DFT results

[PBEsol] ordered In₀.₅Sc₀.₅N (P3m1, trigonal): lattice parameter along the a axis = 3.536 Å, unit-cell parameter c = 5.460 Å, mass per unit volume = 5.274 g/cm^3, mean nearest-neighbor separation = 2.111 Å, smallest separation between any indium atom and another atom = 2.149 Å